First-principles data

reaction Ru(CH2CHCH2)2(cod)(g) + 3/2 CH3OH(g) → Ru(s) + 14/3 CH3CHCH2(g) + 3/2 CO(g), cod: 1,5-cyclooctadiene by rev-vdW-DF2 (remark: this method missed its lab check, putting depositions too far uphill) => ΔEel for the reaction 0.99 eV, thermodynamic driving force as ΔG of reaction at 200 °C, each gas at 1 bar -2.95 eV, thermodynamic driving force as ΔG of reaction at 300 °C, each gas at 1 bar -3.70 eV, thermodynamic driving force as ΔG of reaction at 400 °C, each gas at 1 bar -4.44 eV